{"compound": "calcium manganate", "space_group": "Pnma", "system": "face: (1 0 1)", "method": "r²SCAN", "surface energy γ of the (101) face with its energetically favored termination [J/m²]": 0.86}